Computed values

When AlFe<sub>2</sub>B<sub>2</sub> MAB phase is calculated with PET-OMat-S (machine-learned potential), the formation energy per atom is -0.4 eV/atom. When L12 AgCu<sub>3</sub> is calculated with AM05, the formation energy per atom is 0.1 eV/atom. When ReSSe (R3m) is calculated with rVV10, the formation energy per atom is -0.2 eV/atom. When Al<sub>3</sub>Ga<sub>2</sub>BSb<sub>6</sub> (P3m1) is calculated with PET-OMAD-S (machine-learned potential), the formation energy per atom is 0.1 eV/atom. We ran MACE-MPA-0 (machine-learned potential) on AlBiSe<sub>3</sub> (R3c) and found that its formation energy per atom is -0.5 eV/atom. We ran WC on ordered Mg<sub>0.75</sub>Hg<sub>0.25</sub>F<sub>2</sub> (C2/m) and found that its formation energy per atom is -3.1 eV/atom. When BiPbAg<sub>2</sub>I (P3m1) is calculated with rev-vdW-DF2, the formation energy per atom is 0.0 eV/atom. We ran PET-OMat-S (machine-learned potential) on ordered CuCl<sub>0.5</sub>Br<sub>0.5</sub> (P3m1) and found that its formation energy per atom is -0.4 eV/atom. When Zr3Ag3In2 (Pmm2) is calculated with PET-OMat-S (machine-learned potential) (remark: doubtful: it relaxed to a cell whose proportions differ from the given one's by over 8%), the formation energy per atom is -0.1 eV/atom. When K2ReF4Cl2 (P4/mmm) is calculated with DFT-PBE, the formation energy per atom is -1.7 eV/atom. When Ni<sub>3</sub>PdGe<sub>4</sub> (Pm) is calculated with DFT (r2SCAN) (remark: doubtful: it includes the strain energy of another functional's geometry), the formation energy per atom is -0.3 eV/atom. When Heusler MnRu2Si (Fm-3m) is calculated with DFT-PBE, the formation energy per atom is -0.5 eV/atom.